Simulation summary

Task: estimate the DFT (PBEsol) result for the GaAl2Sb3(11-20) surface (P3m1, No. 156) (6.5 Å thick layer).
Answer: workfunction 4.81 eV

In the lab, WN (phase not stated) shows a work function of 5 eV.
Q: What does DFT (PBE) give for the (11-20) surface of delta-WN (P-6m2) (5.7 Å film)?
A: The workfunction is 4.42 eV.

Task: estimate the DFT (PBEsol) result for a film with its surfaces parallel to the (0001) planes of Fe3Sn (approximately 8 Å thick, with Si on the outermost Sn sites).
Answer: workfunction 4.68 eV

Q: What does DFT-LDA give for the (110) surface of B2 CoAl (Pm-3m) (8.0 Å film)?
A: The workfunction is 5.02 eV.

Task: estimate the DFT (PBE) result for the SrSi2(001) surface (P4332, No. 212) (4.9 Å thick layer).
Answer: workfunction 3.34 eV

Q: What does DFT (PBEsol) give for the (100) surface of B19 WIr (Pmma) (11.1 Å film)?
A: The workfunction is 5.13 eV.

Task: estimate the DFT (PBEsol) result for the (10-10) surface of Na2Pt (P63/mmc) (8.5 Å film).
Answer: workfunction 2.28 eV

Task: estimate the r2SCAN meta-GGA result for a film with its surfaces parallel to the (111) planes of Ir2P (approximately 10 Å thick, with Ru on the outermost Ir sites).
Answer: workfunction 4.67 eV